Q: What does r²SCAN+rVV10 give for C6H18Cl4N2Pt in P21/c?
A: The bulk modulus B0 is 13 GPa.

Q: What does r²SCAN give for tetragonal In3RuY4 in P4/mmm, no. 123?
A: The bulk modulus B0 is 72 GPa.

Q: What does r²SCAN give for monoclinic CuPdSr2 in P2_1/m, no. 11?
A: The bulk modulus B0 is 35 GPa.

Task: estimate the r²SCAN result for rhombohedral SnAg3Y3S8 in R-3m, no. 166.
Answer: bulk modulus B0 61 GPa